DFT results

r2SCAN meta-GGA predicts that Ba₃Pt₄Zn₄ [I4̄3m] has a nearest neighbours (Pt–Zn) of 2.53 Å and a nearest neighbours (Ba–Pt) of 3.27 Å. r2SCAN meta-GGA gives Y3NiPt2Zn3 [P-62m] a nearest neighbours (Ni–Zn) of 2.53 Å, a nearest neighbours (Pt–Zn) of 2.82 Å and a nearest neighbours (Y–Ni) of 2.89 Å. r2SCAN meta-GGA gives KCN [Pmmn] a nearest neighbours (C–N) of 1.17 Å and a nearest neighbours (K–N) of 2.85 Å. r2SCAN meta-GGA predicts that Ni4Se3S [Pmn21] has a nearest neighbours (Ni–S) of 2.12 Å and a nearest neighbours (Ni–Se) of 2.27 Å. r2SCAN meta-GGA gives BiCl₅O₂₀Rb₂ [P1̄] a nearest neighbours (Cl–O) of 1.42 Å, a nearest neighbours (Bi–O) of 2.28 Å and a nearest neighbours (Rb–O) of 2.84 Å. r2SCAN meta-GGA predicts that MoNi₆V [Pmm2] has a nearest neighbours (Ni–Ni) of 2.44 Å, a nearest neighbours (Mo–Ni) of 2.47 Å and a nearest neighbours (V–Ni) of 2.47 Å. r2SCAN meta-GGA predicts that Fe₃MnTa₄ [P4/mmm] has a nearest neighbours (Ta–Fe) of 2.64 Å and a nearest neighbours (Ta–Mn) of 2.64 Å. r2SCAN meta-GGA gives Na₃O₈Rh₃Sn [R3̄m] a nearest neighbours (Rh–O) of 2.07 Å, a nearest neighbours (Sn–O) of 2.08 Å and a nearest neighbours (Na–O) of 2.40 Å. r2SCAN meta-GGA predicts that Ca₂SrZn [Cmcm] has a nearest neighbours (Ca–Zn) of 3.16 Å and a nearest neighbours (Sr–Zn) of 3.30 Å. r2SCAN meta-GGA gives CaMg4Pd15 [P4/mmm] a nearest neighbours (Mg–Pd) of 2.76 Å, a nearest neighbours (Pd–Pd) of 2.76 Å and a nearest neighbours (Ca–Pd) of 2.81 Å. r2SCAN meta-GGA predicts that GaRh₄Sc₂Sn [R3̄m] has a nearest neighbours (Sc–Rh) of 2.64 Å, a nearest neighbours (Rh–Ga) of 2.68 Å and a nearest neighbours (Rh–Sn) of 2.74 Å. r2SCAN meta-GGA predicts that MgO₁₂S₃Sn [R3c] has a nearest neighbours (S–O) of 1.44 Å, a nearest neighbours (Mg–O) of 2.03 Å and a nearest neighbours (Sn–O) of 2.03 Å. r2SCAN meta-GGA gives BaPt₂Sn₂ [P4/nmm] a nearest neighbours (Pt–Sn) of 2.71 Å and a nearest neighbours (Ba–Pt) of 3.55 Å. r2SCAN meta-GGA gives Cu₂Nb₃Se₆ [Cmc2₁] a nearest neighbours (Cu–Se) of 2.32 Å and a nearest neighbours (Nb–Se) of 2.59 Å. r2SCAN meta-GGA gives thallium indium disulfide-III a nearest neighbours (In–S) of 2.65 Å and a nearest neighbours (Tl–S) of 3.21 Å. r2SCAN meta-GGA predicts that NaO₆SbW [Imma] has a nearest neighbours (W–O) of 1.90 Å, a nearest neighbours (Sb–O) of 1.97 Å and a nearest neighbours (Na–O) of 2.53 Å. r2SCAN+rVV10 predicts that Au₂SiSrTe₄ [I222] has a nearest neighbours (Si–Te) of 2.54 Å, a nearest neighbours (Au–Te) of 2.62 Å and a nearest neighbours (Sr–Te) of 3.42 Å. r2SCAN meta-GGA gives Ca₅Pd [Pmma] a nearest neighbours (Ca–Pd) of 3.02 Å. r2SCAN meta-GGA gives Ca₃Cu₂Ni [Pnma] a nearest neighbours (Ni–Cu) of 2.39 Å and a nearest neighbours (Ca–Ni) of 2.90 Å. r2SCAN+U predicts that Rb2NiRh3F12 [R-3m] has a nearest neighbours (Rh–F) of 1.98 Å, a nearest neighbours (Ni–F) of 1.99 Å and a nearest neighbours (Rb–F) of 3.02 Å. r2SCAN meta-GGA predicts that AlErPt [Pnma] has a nearest neighbours (Pt–Al) of 2.58 Å and a nearest neighbours (Er–Pt) of 2.82 Å. r2SCAN meta-GGA gives Ga₂HfPd₈ [C2/m] a nearest neighbours (Pd–Ga) of 2.47 Å and a nearest neighbours (Hf–Pd) of 2.67 Å. r2SCAN+rVV10 gives Bi₂Se₆SmTl₃ [C2/m] a nearest neighbours (Sm–Se) of 2.93 Å, a nearest neighbours (Bi–Se) of 2.94 Å and a nearest neighbours (Tl–Se) of 3.26 Å. r2SCAN meta-GGA predicts that GaGeLaZn₂ [P4/nmm] has a nearest neighbours (Zn–Ge) of 2.47 Å, a nearest neighbours (Zn–Ga) of 2.54 Å and a nearest neighbours (La–Ge) of 3.28 Å. r2SCAN meta-GGA gives Si₂Sr₃Zn [P2₁/c] a nearest neighbours (Zn–Si) of 2.27 Å, a nearest neighbours (Sr–Si) of 3.12 Å and a nearest neighbours (Sr–Zn) of 3.23 Å. r2SCAN meta-GGA predicts that NaAlOS [Pmc21] has a nearest neighbours (Al–O) of 1.75 Å, a nearest neighbours (Al–S) of 2.28 Å and a nearest neighbours (Na–O) of 2.41 Å. r2SCAN meta-GGA gives Mg₁₄SnZn [Amm2] a nearest neighbours (Mg–Zn) of 3.06 Å, a nearest neighbours (Mg–Sn) of 3.08 Å and a nearest neighbours (Mg–Mg) of 3.09 Å. r2SCAN meta-GGA predicts that Li₂N₆V₃W [C2/m] has a nearest neighbours (V–N) of 1.95 Å, a nearest neighbours (Li–N) of 2.04 Å and a nearest neighbours (W–N) of 2.05 Å. r2SCAN+U+rVV10 predicts that Cl₁₂Cs₄Mn₃Sn [Im3̄m] has a nearest neighbours (Mn–Cl) of 2.46 Å, a nearest neighbours (Sn–Cl) of 2.74 Å and a nearest neighbours (Cs–Cl) of 3.68 Å. r2SCAN+rVV10 predicts that Bi₃CeRb₃S₈ [R3̄m] has a nearest neighbours (Ce–S) of 2.74 Å, a nearest neighbours (Bi–S) of 2.83 Å and a nearest neighbours (Rb–S) of 3.30 Å. r2SCAN+rVV10 gives Bi₂GeTe₃Y₆ [C2/m] a nearest neighbours (Y–Ge) of 2.85 Å, a nearest neighbours (Y–Bi) of 3.07 Å and a nearest neighbours (Y–Te) of 3.07 Å. r2SCAN meta-GGA gives Ga₂SnTi₅ [I4/mcm] a nearest neighbours (Ga–Ga) of 2.60 Å, a nearest neighbours (Ti–Ga) of 2.65 Å and a nearest neighbours (Ti–Sn) of 2.84 Å.